DFT results

[PBEsol] Mg3Y3Rh2Zn (P-62m, #189), (10-10)-oriented surface, 12.8 Å thick film (remark: doubtful): electronic density of states near the Fermi level (within about 0.2 eV) = 0.774 states/eV per atom
[r²SCAN+rVV10] CoPd2 (I4/mmm, #139), (001)-oriented surface, 22.2 Å thick film: electronic density of states near the Fermi level (within about 0.2 eV) = 0.704 states/eV per atom, electron spin polarization in an energy window around E_F = -56.87 %, maximum local spin moment = 2.265 μ_B
[HSE06] IrPt8 (I4/mmm, #139), (110)-oriented surface, 5.9 Å thick film: electronic density of states near the Fermi level (within about 0.2 eV) = 0.840 states/eV per atom
[r²SCAN+rVV10] V3CoNi2Si3 (P3m1, #156), (11-20)-oriented surface, 5.6 Å thick film: electronic density of states near the Fermi level (within about 0.2 eV) = 0.858 states/eV per atom
[optB88-vdW] In3AsSb2 (C2/m, #12), (010)-oriented surface, 8.9 Å thick film: electronic density of states near the Fermi level (within about 0.2 eV) = 0.479 states/eV per atom
[r2SCAN] InBi3Te4 (I4/mmm), (100) surface, 6.4 Å film (remark: doubtful): electronic density of states near the Fermi level (within about 0.2 eV) = 0.713 states/eV per atom
[r²SCAN+rVV10] Zr5AlPb2 (I4/mcm, #140), (101)-oriented surface, 4.9 Å thick film: electronic density of states near the Fermi level (within about 0.2 eV) = 1.058 states/eV per atom
[r2SCAN] ScZrTi2P2 (I4mm): electronic density of states near the Fermi level (within about 0.2 eV) = 0.673 states/eV per atom
[r2SCAN] Ni2Cu7 (P-31m, #162), (10-10)-oriented surface, 15.0 Å thick film: electronic density of states near the Fermi level (within about 0.2 eV) = 0.541 states/eV per atom
[LDA+SOC] Pt5Al (P4/mmm, #123), (101)-oriented surface, 10.8 Å thick film: electronic density of states near the Fermi level (within about 0.2 eV) = 0.899 states/eV per atom
[HSE06] SrRhNiGa2 (I-4m2), (100) surface, 8.2 Å film: electronic density of states near the Fermi level (within about 0.2 eV) = 0.367 states/eV per atom
[r2SCAN] TiAu, film with its surfaces parallel to the (100) planes, with a thickness of about 14 Å: electronic density of states near the Fermi level (within about 0.2 eV) = 0.779 states/eV per atom, electron spin polarization in an energy window around E_F = 19.37 %, maximum local spin moment = 1.021 μ_B
[r2SCAN] Ta2WB2 (P4/mbm), (100) surface, 9.1 Å film: electronic density of states near the Fermi level (within about 0.2 eV) = 0.468 states/eV per atom
[r2SCAN] Co3Cu5 (R-3m): electronic density of states near the Fermi level (within about 0.2 eV) = 0.464 states/eV per atom, electron spin polarization in an energy window around E_F = -40.90 %, maximum local spin moment = 1.926 μ_B
[HSE06] TiMoC, film with its surfaces parallel to the (11-20) planes, ≈8 Å thick, Ti → Hf substitution at the outermost Ti sites: electronic density of states near the Fermi level (within about 0.2 eV) = 0.436 states/eV per atom
[r2SCAN] TiCoAl (I4mm, #107), (100)-oriented surface, 4.2 Å thick film: electronic density of states near the Fermi level (within about 0.2 eV) = 0.582 states/eV per atom, electron spin polarization in an energy window around E_F = -3.02 %, maximum local spin moment = 1.488 μ_B